| crystal | space group | system | theory | density of states within about 0.2 eV of the Fermi level [states/eV per atom] | energy relative to the unstrained cell [meV/atom] | mean in-plane stress, positive in tension [GPa] |
|---|---|---|---|---|---|---|
| AsBa2Cu2P | P-6m2, hexagonal | -3% isotropic strain within the (10-10) plane | PBEsol | 0.133 | 17.52 | -4.145 |